{"compound": "KLiMn₅Cu₂As₅", "space_group": "P4/nmm, No. 129", "method": "DFT-r2SCAN", "net spin moment [μB per atom]": 0.00}
{"compound": "Mg₂ZrAu", "space_group": "Ama2, No. 40", "method": "DFT-r2SCAN", "net spin moment [μB per atom]": 0.00}
{"compound": "Fe2TeI3", "space_group": "Cm", "method": "r2SCAN+U+rVV10", "remark": "the magnetic order is undecided", "net spin moment [μB per atom]": 0.00}
{"compound": "GdVB₄", "space_group": "P6/mmm, No. 191", "method": "DFT-r2SCAN", "remark": "the magnetic order is undecided", "net spin moment [μB per atom]": 0.00}
{"compound": "αII-VO(PO₄)", "method": "r2SCAN+rVV10", "net spin moment [μB per atom]": 0.00}
{"compound": "Ni₂CoMoO₆", "space_group": "P1̄, No. 2", "method": "r2SCAN+U", "net spin moment [μB per atom]": 0.00}
{"compound": "Cs₂TlCoICl₅", "space_group": "I4/mmm, No. 139", "method": "r2SCAN+rVV10", "net spin moment [μB per atom]": 0.00}
{"compound": "CoGaNb4Te4", "space_group": "Ibam", "method": "r2SCAN+rVV10", "net spin moment [μB per atom]": 0.00}
{"compound": "Co₂O(PO₄)", "space_group": "C2/c, No. 15", "method": "DFT-r2SCAN", "net spin moment [μB per atom]": 0.00}
{"compound": "Cu₂MnGeO₄", "space_group": "Pmn2₁, No. 31", "method": "r2SCAN+U", "net spin moment [μB per atom]": 0.00}
{"compound": "Ac₅Ge₈", "space_group": "Ama2, No. 40", "method": "DFT-HSE06", "net spin moment [μB per atom]": 0.00}
{"compound": "InMoO₄(O₂)", "space_group": "Imm2, No. 44", "method": "r2SCAN+rVV10", "net spin moment [μB per atom]": 0.00}
{"compound": "CaNdNi₆", "space_group": "P4/mmm, No. 123", "method": "DFT-r2SCAN", "remark": "4f moments left out; the magnetic order is undecided", "net spin moment [μB per atom]": 0.00}
{"compound": "YNb₃C₃", "space_group": "P1, No. 1", "method": "DFT-r2SCAN", "net spin moment [μB per atom]": 0.00}
{"compound": "Zn₂Ga₂O₅", "space_group": "P2₁, No. 4", "method": "DFT-r2SCAN", "net spin moment [μB per atom]": 0.00}
{"compound": "BaSn₂AsN", "space_group": "C2/m, No. 12", "method": "DFT-r2SCAN", "net spin moment [μB per atom]": 0.00}
{"compound": "Ti₄MnIn₃", "space_group": "P4/mmm, No. 123", "method": "DFT-r2SCAN", "net spin moment [μB per atom]": 0.11}
{"compound": "CrMnAsF", "space_group": "P2/m, No. 10", "method": "r2SCAN+rVV10", "remark": "the magnetic order is undecided", "net spin moment [μB per atom]": 0.16}
{"compound": "Sr2ZnSiS5", "space_group": "Pbca", "method": "r2SCAN+rVV10", "net spin moment [μB per atom]": 0.00}
{"compound": "Ca₂(BO₃)F", "space_group": "Pnma, No. 62", "method": "DFT-r2SCAN", "net spin moment [μB per atom]": 0.00}
{"compound": "Mg3CoNiAl", "space_group": "F-43m", "method": "DFT-r2SCAN", "net spin moment [μB per atom]": 0.00}
{"compound": "RhPtZn₂", "space_group": "P4/mmm, No. 123", "method": "DFT-r2SCAN", "net spin moment [μB per atom]": 0.00}
{"compound": "ZnGa₂SiAs₄", "space_group": "I4̄2m, No. 121", "method": "DFT-r2SCAN", "net spin moment [μB per atom]": 0.00}
{"compound": "CaBe(CO3)2", "space_group": "Pc", "method": "DFT-r2SCAN", "net spin moment [μB per atom]": 0.00}